Computed values

formula  space group  theory  result
orthorhombic GdPt  No. 62  DFT-r2SCAN  Gd 5d PDOS at E_F (states/eV/Gd atom) 0.66; Gd 4f PDOS at E_F (states/eV/Gd atom) 0.026; Pt 5d PDOS at E_F (states/eV/Pt atom) 0.11
hexagonal Ca₂PtZn₃  No. 194  DFT-r2SCAN  Ca 3d PDOS at E_F (states/eV/Ca atom) 0.57; Pt 5d PDOS at E_F (states/eV/Pt atom) 0.15; Zn 3d PDOS at E_F (states/eV/Zn atom) 0.008
LuPu2O4  Fd-3m  r2SCAN+U  Lu 5d PDOS at E_F (states/eV/Lu atom) 0.004; Lu 4f PDOS at E_F (states/eV/Lu atom) 0.00; Pu 6d PDOS at E_F (states/eV/Pu atom) 0.021; Pu 5f PDOS at E_F (states/eV/Pu atom) 0.16; O 2p PDOS at E_F (states/eV/O atom) 0.001
trigonal AlHf₂Ni₆  No. 164  DFT-r2SCAN  Hf 5d PDOS at E_F (states/eV/Hf atom) 0.48; Ni 3d PDOS at E_F (states/eV/Ni atom) 0.32; Al 3p PDOS at E_F (states/eV/Al atom) 0.22
HfZrMoAu  P4mm  DFT-r2SCAN  Hf 5d PDOS at E_F (states/eV/Hf atom) 0.68; Zr 4d PDOS at E_F (states/eV/Zr atom) 0.73; Mo 4d PDOS at E_F (states/eV/Mo atom) 0.81; Au 5d PDOS at E_F (states/eV/Au atom) 0.13
tetragonal CuGe₂IrLa  No. 119  DFT-r2SCAN  La 5d PDOS at E_F (states/eV/La atom) 0.75; La 4f PDOS at E_F (states/eV/La atom) 0.093; Ir 5d PDOS at E_F (states/eV/Ir atom) 0.96; Cu 3d PDOS at E_F (states/eV/Cu atom) 0.21; Ge 4s PDOS at E_F (states/eV/Ge atom) 0.044; Ge 4p PDOS at E_F (states/eV/Ge atom) 0.38
rhombohedral Cr₃Na₃Se₈V  No. 166  DFT-r2SCAN  Cr 3d PDOS at E_F (states/eV/Cr atom) 0.046; V 3d PDOS at E_F (states/eV/V atom) 1.65; Se 4p PDOS at E_F (states/eV/Se atom) 0.27
MnAu4  I4/m  DFT-r2SCAN  Mn 3d PDOS at E_F (states/eV/Mn atom) 0.27; Au 5d PDOS at E_F (states/eV/Au atom) 0.063
rock-salt ZrN  Fm-3m  DFT-r2SCAN  Zr 4d PDOS at E_F (states/eV/Zr atom) 0.51; N 2p PDOS at E_F (states/eV/N atom) 0.11
MoMnIrGe  F-43m  DFT-r2SCAN  Mo 4d PDOS at E_F (states/eV/Mo atom) 0.69; Mn 3d PDOS at E_F (states/eV/Mn atom) 0.12; Ir 5d PDOS at E_F (states/eV/Ir atom) 0.30; Ge 4s PDOS at E_F (states/eV/Ge atom) 0.018; Ge 4p PDOS at E_F (states/eV/Ge atom) 0.091
trigonal Pt₂SbSe₃  No. 164  DFT-r2SCAN  Pt 5d PDOS at E_F (states/eV/Pt atom) 0.17; Sb 5s PDOS at E_F (states/eV/Sb atom) 0.028; Sb 5p PDOS at E_F (states/eV/Sb atom) 0.72; Se 4p PDOS at E_F (states/eV/Se atom) 0.20
tetragonal LaPt₂Sb₂  No. 129  DFT-r2SCAN  La 5d PDOS at E_F (states/eV/La atom) 0.39; La 4f PDOS at E_F (states/eV/La atom) 0.081; Pt 5d PDOS at E_F (states/eV/Pt atom) 0.20; Sb 5s PDOS at E_F (states/eV/Sb atom) 0.026; Sb 5p PDOS at E_F (states/eV/Sb atom) 0.22
cubic NiPtSr₂Zn₆  No. 225  DFT-r2SCAN  Sr 4d PDOS at E_F (states/eV/Sr atom) 0.62; Ni 3d PDOS at E_F (states/eV/Ni atom) 0.31; Pt 5d PDOS at E_F (states/eV/Pt atom) 0.20; Zn 3d PDOS at E_F (states/eV/Zn atom) 0.003
hexagonal CoGa₂Y₆  No. 189  DFT-r2SCAN  Y 4d PDOS at E_F (states/eV/Y atom) 0.78; Co 3d PDOS at E_F (states/eV/Co atom) 0.97; Ga 4s PDOS at E_F (states/eV/Ga atom) 0.035; Ga 4p PDOS at E_F (states/eV/Ga atom) 0.57
NiPt3Al  Cmcm  DFT-r2SCAN  Ni 3d PDOS at E_F (states/eV/Ni atom) 1.02; Pt 5d PDOS at E_F (states/eV/Pt atom) 0.44; Al 3p PDOS at E_F (states/eV/Al atom) 0.15
monoclinic InSb₂Ti₈  No. 12  DFT-r2SCAN  Ti 3d PDOS at E_F (states/eV/Ti atom) 0.67; In 5s PDOS at E_F (states/eV/In atom) 0.005; In 5p PDOS at E_F (states/eV/In atom) 0.12; Sb 5s PDOS at E_F (states/eV/Sb atom) 0.009; Sb 5p PDOS at E_F (states/eV/Sb atom) 0.094
V2Se  C2/m  DFT-r2SCAN  V 3d PDOS at E_F (states/eV/V atom) 0.67; Se 4p PDOS at E_F (states/eV/Se atom) 0.10
Sc3ZrRu2  P4/mmm  DFT-r2SCAN  Sc 3d PDOS at E_F (states/eV/Sc atom) 0.53; Zr 4d PDOS at E_F (states/eV/Zr atom) 1.77; Ru 4d PDOS at E_F (states/eV/Ru atom) 0.28
LaPd3Sb2  C2/m  DFT-r2SCAN  La 5d PDOS at E_F (states/eV/La atom) 0.52; La 4f PDOS at E_F (states/eV/La atom) 0.076; Pd 4d PDOS at E_F (states/eV/Pd atom) 0.26; Sb 5s PDOS at E_F (states/eV/Sb atom) 0.021; Sb 5p PDOS at E_F (states/eV/Sb atom) 0.38
tetragonal Ga₂Ir₂Li₂TaTi  No. 115  DFT-r2SCAN  Ti 3d PDOS at E_F (states/eV/Ti atom) 2.01; Ta 5d PDOS at E_F (states/eV/Ta atom) 1.18; Ir 5d PDOS at E_F (states/eV/Ir atom) 0.58; Ga 4s PDOS at E_F (states/eV/Ga atom) 0.011; Ga 4p PDOS at E_F (states/eV/Ga atom) 0.84
orthorhombic AuCaInMg  No. 36  DFT-r2SCAN  Ca 3d PDOS at E_F (states/eV/Ca atom) 0.38; Au 5d PDOS at E_F (states/eV/Au atom) 0.053; In 5s PDOS at E_F (states/eV/In atom) 0.032; In 5p PDOS at E_F (states/eV/In atom) 0.60
triclinic InMo₆S₄Se₄  No. 1  DFT-r2SCAN  In 5s PDOS at E_F (states/eV/In atom) 0.069; In 5p PDOS at E_F (states/eV/In atom) 0.059; Mo 4d PDOS at E_F (states/eV/Mo atom) 0.84; Se 4p PDOS at E_F (states/eV/Se atom) 0.28; S 3p PDOS at E_F (states/eV/S atom) 0.23
tetragonal O₄ScV₂  No. 141  r2SCAN+U  Sc 3d PDOS at E_F (states/eV/Sc atom) 0.028; V 3d PDOS at E_F (states/eV/V atom) 0.43; O 2p PDOS at E_F (states/eV/O atom) 0.029
TiTaRh6  P4/mmm  DFT-r2SCAN  Ti 3d PDOS at E_F (states/eV/Ti atom) 0.38; Ta 5d PDOS at E_F (states/eV/Ta atom) 0.31; Rh 4d PDOS at E_F (states/eV/Rh atom) 0.52